## clean (100)-oriented TiN surface, tricarbonyl(trimethylenemethane)ruthenium adsorbed on a full inhibitor layer of diethyl disulfide (bound by Et2S2 → 2 C2H5S*; 2.8 per nm²), 1.78 nm² supercell
transition-state theory on optB88-vdW//r2SCAN+rVV10 results
remark: not checked against measurements; its electronic state is in doubt; with estimated vibrations
log10 of the rate constant of molecular desorption in s⁻¹ (150 °C): 11.6
log10 of the rate constant of molecular desorption in s⁻¹ (250 °C): 12.8